DFT results

When Ti on Al's site next to interstitial H in wurtzite AlN [P63mc] (charge -2, spin 1, about Cs symmetry, nucleus: N with 3 Al at 1.81 to 1.84 Å and 1 Ti at 2.19 Å, 2.19 Å from the atom with the most spin) is calculated with DD-PBE0 on HSE06 geometries, the isotropic ¹⁴N hfcc is -2.17 MHz, the axial part b of the ¹⁴N hyperfine interaction (A∥ = a_iso + 2b) is -0.48 MHz, the ¹⁴N nuclear quadrupole coupling constant is -0.29 MHz and the site spin magnetisation (Voronoi-cell integration) is 0.049 electrons.